[r2SCAN+U] tokyoite (Ba2MnV2O9H): T_MFA = 96 K, Curie–Weiss temperature = 96 K, magnon band width = 25 meV
[DFT-r2SCAN] ordered NiGa0.25Al0.75 [R3]: R(450 nm) = 54 %, R(550 nm) = 51 %, R(633 nm) = 43 %, R(650 nm) = 44 %
[DFT-r2SCAN] Ru5V7 [Cmmm]: average Bader volume per V atom = 10.0 Å³, average Bader volume per Ru atom = 17.9 Å³
[r2SCAN+rVV10] Hg2K2Br5 [C2/m]: luminous transmittance of a 10 nm thick film = 96 %, width of the hyperbolic region = 1.03 eV, mean interband ε″ (800–2500 nm) = 4.5
[DFT-r2SCAN] Al2ZnLa3 [P-3m1] (remark: metallic, and in good metals electrons carry most of the heat): bulk/shear modulus ratio = 1.77, longitudinal speed of sound = 3.98 km/s, sound velocity v_T (shear mode) = 2.26 km/s, average speed of sound = 2.51 km/s, Θ_D = 248 K, lower limit of lattice thermal conductivity = 0.52 W m-1 K-1
[DFT-r2SCAN] DyPtAl [Pnma]: orbital-resolved DOS at E_F for Dy 5d (eV⁻¹ per Dy atom) = 0.56, orbital-resolved DOS at E_F for Pt 5d (eV⁻¹ per Pt atom) = 0.15, orbital-resolved DOS at E_F for Al 3p (eV⁻¹ per Al atom) = 0.41
[DFT-r2SCAN] Os7Er4Ge6 [Im-3m]: interband ε_2 at 0.5 eV = 33, interband ε_2 at 0.75 eV = 31, interband ε_2 at 1 eV = 23, interband ε_2 at 1.25 eV = 19, interband ε_2 at 1.5 eV = 24, interband ε_2 at 2 eV = 14
[r2SCAN shifted to the HSE06 gap] SnMn2Na2S6 [C2/m]: n at 589 nm along the indicatrix axis 32° from the crystallographic c axis = 2.18, refractive index at 589 nm in a direction 51° from the a axis = 2.65, refractive index for 589 nm light polarised parallel to the b-axis = 3.17
[DFT-r2SCAN] Sn3Sr9O2 [P-3m1], 119Sn Mössbauer parameters: mean isomer shift δ with respect to CaSnO3 or SnO2 = 1.75 mm/s
[DFT-r2SCAN] Am2YO6 [Immm]: closest Am–O contact distance = 2.27 angstrom, closest Y–O contact distance = 2.35 angstrom
[DFT-r2SCAN] Mn12U2P7 [P-6]: average Bader volume per U atom = 19.3 Å³, average Bader volume per Mn atom = 11.2 Å³, average Bader volume per P atom = 17.3 Å³
[r2SCAN+rVV10] LaGeTe3 [P21/c]: d_NN(Ge–Ge) = 2.42 angstrom, closest Ge–Te contact distance = 2.56 angstrom, closest La–Te contact distance = 3.25 angstrom
[DFT-r2SCAN] AlIrZr [Amm2]: bare Drude plasma energy = 2.84 eV, minimum Drude plasma frequency over polarization directions = 2.59 eV, lowest plasmon energy = 16.45 eV, plasmonic figure of merit −ε′/ε″ at 633 nm = 0.08, solar absorptance α_s (opaque) = 41 %, luminous transmittance of a 10 nm thick film = 23 %
[r2SCAN+rVV10] BaHg3Sb [I4mm]: R(450 nm) = 52 %, R(550 nm) = 55 %, R(633 nm) = 52 %, R(650 nm) = 51 %
[DFT-r2SCAN] SrTiTeO6 [P-31c]: number of electrons in occupied 2p states per O atom = 5.0, mean energy of the filled oxygen 2p states measured from the valence band edge = -1.81 eV
[DFT-r2SCAN] Sc2BiO2 [I4/mmm]: interband ε_2 at 3 eV = 7.1, interband ε_2 at 5 eV = 5.1